Relaxed structures from a DFT study of MoO adsorbed on Si-terminated tetragonal MoSi2(112) precovered with 12.1 O per nm²

They can include metastable forms and reference structures, such as a clean host or a free molecule. Learned potentials proposed many of the starting structures, and made any amorphous part.

A slab (Mo25O16Si60), relaxed in rev-vdW-DF2 with the first 48 atoms held:
101
Lattice="12.8556 0 0 -3.222 9.6417 0 0 0 25" pbc="T T F"
Si 3.178 3.18 6
Si 9.606 3.18 6
Si -0.039 6.394 6
Si 6.389 6.394 6
Si 3.172 9.608 6
Si 9.6 9.608 6
Si 5.609 2.397 6.673
Si 12.036 2.397 6.673
Si 2.392 5.611 6.673
Si 8.82 5.611 6.673
Si -0.825 8.825 6.673
Si 5.603 8.825 6.673
Mo 1.581 1.583 7.321
Mo 8.009 1.583 7.321
Mo 4.793 4.797 7.321
Mo 11.22 4.797 7.321
Mo 1.576 8.011 7.321
Mo 8.004 8.011 7.321
Si 3.982 0.769 7.968
Si 10.41 0.769 7.968
Si 0.765 3.983 7.968
Si 7.193 3.983 7.968
Si 3.977 7.197 7.968
Si 10.404 7.197 7.968
Si 3.196 3.199 8.641
Si 9.624 3.199 8.641
Si -0.02 6.413 8.641
Si 6.407 6.413 8.641
Si 3.191 9.627 8.641
Si 9.619 9.627 8.641
Mo 5.597 2.385 9.289
Mo 12.024 2.385 9.289
Mo 2.38 5.599 9.289
Mo 8.808 5.599 9.289
Mo -0.836 8.813 9.289
Mo 5.591 8.813 9.289
Si 1.57 1.571 9.937
Si 7.997 1.571 9.937
Si 4.781 4.785 9.937
Si 11.209 4.785 9.937
Si 1.564 7.999 9.937
Si 7.992 7.999 9.937
Si 4 0.787 10.609
Si 10.428 0.787 10.609
Si 0.784 4.001 10.609
Si 7.212 4.001 10.609
Si 3.995 7.215 10.609
Si 10.423 7.215 10.609
Mo 3.187 3.194 11.191
Mo 9.608 3.196 11.241
Mo -0.026 6.415 11.208
Mo 6.412 6.413 11.205
Mo 3.177 9.623 11.195
Mo 9.632 9.625 11.224
Si 5.618 8.781 11.923
Si 5.524 2.425 12.016
Si 11.977 2.374 11.99
Si 2.421 5.569 11.961
Si 8.757 5.608 12.038
Si -0.798 8.805 12.066
Si 1.646 1.686 12.467
Si -1.575 4.888 12.472
Si 8.094 8.074 12.549
Si 8.055 1.631 12.575
Si 4.871 4.89 12.551
Si 1.542 7.968 12.676
Mo 0.788 3.967 13.117
Mo 4.003 7.266 13.086
Mo 4.027 0.786 13.237
Mo 10.382 0.755 13.153
Mo 7.158 3.973 13.224
Mo 10.429 7.237 13.254
Si 6.505 0.042 13.672
O 1.961 7.289 14.371
Si 5.57 8.917 14.478
Si 9.833 2.77 14.555
Si 1.775 5.673 14.606
Si 9.688 9.026 14.649
O 12.097 0.833 14.661
O 8.939 4.214 14.651
O 5.461 7.237 14.838
Si -0.157 2.456 14.901
O 0.154 5.264 14.911
O 3.473 0.122 15.01
O 3.936 2.777 14.976
Si 6.388 5.784 14.973
Si 9.269 5.846 15.045
Mo 7.695 1.488 15.131
Si 2.358 3.354 15.096
Si 5.528 3.378 15.219
Si -1.147 6.247 15.29
Si -0.839 8.636 15.328
O 11.232 3.064 15.446
O 7.808 6.311 15.678
O 2.597 4.895 15.795
O 1.171 2.495 15.951
O 5.487 4.846 16.017
O -2.218 9.284 15.988
O 6.313 2.267 16.193
O 10.461 5.656 16.205
O -0.333 7.373 16.233
